- (001)-oriented PbO surface [P4/ncc, tetragonal]: r2SCAN+rVV10 semilocal IP 4.28 eV, electron affinity Eea calculated with a semilocal XC functional 2.19 eV
- HgPd5RuNiSc8 [P4/nmm, tetragonal]: r2SCAN volume 17.9 Å3/atom
- half-Heusler ScPtSb [F-43m]: r2SCAN+rVV10 heat of formation -1.29 eV/atom
- NiErNd [Cmcm, orthorhombic]: r2SCAN K0 52 GPa
- (100)-oriented Hg8Cu16PbSi7Te32 surface [P-42m, tetragonal]: r2SCAN E_surf 0.41 J m⁻²
- (-111)-oriented Cd8MoAs15 surface [P1, triclinic]: r2SCAN+rVV10 (remark: may be polar) E_surf 0.57 J m⁻²
- (4-3-11)-oriented Bi3SrBa6KTe3 surface [R3, rhombohedral]: r2SCAN+rVV10 E_surf 0.57 J m⁻²
- V13S24 [C2/m]: r2SCAN (remark: the magnetic order is undecided) total magnetic moment per atom 0.25 μB per atom
- PdBiI [P3m1, trigonal]: a learned potential, on a structure that the potential relaxed and DFT didn't volume after relaxation with a machine-learning interatomic potential instead of DFT 26.92 Å3/atom, formation energy from a machine-learning potential on its own relaxed structure without DFT relaxation -0.269 eV/atom, ML-potential decomposition energy (negative if stable, structure relaxed by the potential and not by DFT) 76 meV/atom
- KAu [Pm-3m]: r2SCAN+rVV10 G-modulus 11 GPa, Young's modulus 29 GPa
- RuCa3NaO6 [R-3c, rhombohedral]: r2SCAN heat of formation -2.46 eV/atom
- HAsO3 [C2/c, monoclinic]: r2SCAN+D4 volume 9.3 Å3/atom